Simulation summary

monoclinic ScGaO3(001) surface in C2/c, terminated by 3 O, with Ga beneath, from the bulk band edges / r²SCAN / electron affinity 2.7 eV
rhombohedral Sc2(SO4)3(10-14) surface in R-3c, ScO2-terminated, with O beneath, from the bulk band edges / HSE06 / electron affinity 1.9 eV